| compound | symmetry | case | functional | remark | result |
|---|---|---|---|---|---|
| Be2SnSiAs4 | I-4 | Be on Si's site | r2SCAN with HSE06 band edges | further charges may be stable | number of unpaired electrons per defect of charge -1 1; number of unpaired electrons per defect of charge -2 0.00 |
| C15 YIr2 | Fd-3m, #227 | (100)-oriented surface, terminated by half a plane of Y over 2 Ir | r²SCAN | - | surface formation energy 2.1 J/m^2 |
| BiSbTe3 | R3m, #160 | Te antisite on the Sb site | r2SCAN+rVV10 with HSE06 band edges | - | zero-phonon line for hole capture in charge state 0 0.45 eV; Franck–Condon shift for hole capture at charge 0 0.22 eV; average vibrational quantum for hole capture by a center of charge 0 9 meV; lower-bound Huang-Rhys factor for capture of a hole by the defect with charge 0 23.7; classical nonradiative hole-trapping barrier (defect charge 0 before capture) 0.06 eV |
| dysprosium oxide | Ia-3, #206 | interstitial Al atom | HSE | 4f levels left out | transition level ε(0/1-) measured from the VBM 5.03 eV; transition level ε(0/1-) measured down from the CBM 0.46 eV |